{"formula": "N segregated to the Σ3 (111)[1-10] symmetric tilt GB in body-centred cubic W", "case": "interstitially segregated, 2.87 solute atoms per square nanometre", "xc": "LAK + Landauer transport", "remark": "the same calculation in r2SCAN missed its lab check on pure metals' clean boundaries; the functionals differ widely on the added resistance; may not be converged", "specific resistance added to the clean boundary's [fΩ m²]": -0.2, "specific resistance [fΩ m²]": 1.47, "mean electron reflection probability [%]": 52.0, "Landauer conductance per area [×10¹⁵ S/m²]": 0.3534}
{"formula": "manganese at a coherent Σ3 (111)[1-10] twin boundary in face-centered cubic iridium", "case": "dopant on Ir site, 3.12 dopant atoms/nm²", "xc": "r2SCAN + Landauer transport", "remark": "this method missed its lab check on pure metals' clean boundaries; what a magnetic solute adds depends strongly on the functional; may not be converged", "specific resistance added to the clean boundary's [fΩ m²]": 0.22, "specific resistance [fΩ m²]": 0.318, "mean electron reflection probability [%]": 37.6, "Landauer conductance per area [×10¹⁵ S/m²]": 1.181}
{"formula": "Sc impurity in a Σ3(110) twist boundary of BCC Mo", "case": "dopant on Mo site, 4.75 dopant atoms/nm²", "xc": "LAK + Landauer transport", "remark": "the same calculation in r2SCAN missed its lab check on pure metals' clean boundaries; the solute hardly binds there; the solute's site lies off the boundary plane; the solute changed the boundary's structure; may not be converged", "specific resistance added to the clean boundary's [fΩ m²]": 0.427, "specific resistance [fΩ m²]": 1.22, "mean electron reflection probability [%]": 57.5, "Landauer conductance per area [×10¹⁵ S/m²]": 0.4721}
{"formula": "Co at the Σ9 (221)[1-10] symmetric tilt grain boundary in fcc Rh", "case": "dopant on Rh site, 2.31 dopant atoms/nm²", "xc": "PBEsol + Landauer transport", "remark": "the same calculation in r2SCAN missed its lab check on pure metals' clean boundaries; the functionals differ widely on the added resistance; what a magnetic solute adds depends strongly on the functional; may not be converged", "specific resistance added to the clean boundary's [fΩ m²]": 0.011, "specific resistance [fΩ m²]": 0.418, "mean electron reflection probability [%]": 48.4, "Landauer conductance per area [×10¹⁵ S/m²]": 1.157}